{"formula": "amorphous InGaZnO4 of low density (5.53 g/cm³)", "case": "O atom (bonded to 3 In and 1 Zn; 2.76 Å from the defect) at an O vacancy (charge 0; the missing O was bonded to 3 In; nearest metals In at 1.8 Å, In at 2.3 Å, In at 2.3 Å, Ga at 3.6 Å and Zn at 3.6 Å)", "xc": "HSE06 on r²SCAN geometries", "remark": "such values missed their lab check; a learned potential made the glass", "NQCC C_Q for ¹⁷O [MHz]": 3.36}